Ba2Sr2Hf3Nb4O15 [P4/mmm] by r²SCAN -> heat of formation -3.24 eV per atom
orthorhombic Pd2 Zn5 [Ibam] by r²SCAN -> net magnetization 0.00 μB/atom
cubic B6 Ba4 N12 Sr5 [P-43m] by DD-RSH-CAM with spin-orbit coupling -> calculated DD-RSH-CAM minimum direct gap minus fundamental gap 0.00 eV
cubic Be49 C17 N10 [F-43m], neutral vacant nitrogen site, N-rich by r²SCAN -> E_f 5.46 eV